Task: estimate the r2SCAN+rVV10 result for Eu-doped, O-deficient tetragonal ZrO2 (P42/nmc) with Eu on 12.5% of cation sites and compensating vacancies on 3.12% of O sites (stress-free, one quasi-random Zr28Eu4O62 cell) (remark: this method missed its lab check; the cell is held, and may deform if free).
Answer: mean static permittivity (at fixed strain) 37.6, lowest principal static permittivity (at fixed strain) 29.1, middle principal static permittivity (at fixed strain) 35.0 and highest principal static permittivity (at fixed strain) 48.6